Within DFT-r2SCAN, Hf2ZrIrAg2Al3 (Amm2) is found to have a principal EFG component V<sub>zz</sub> at the Ir site of -14.4 ×10²¹ V/m², an EFG asymmetry parameter η at the Ir site of 0.04, a size of the Ir NMR quadrupolar coupling C<sub>Q</sub> of 283 MHz and a highest Ir NQR frequency of 142 MHz.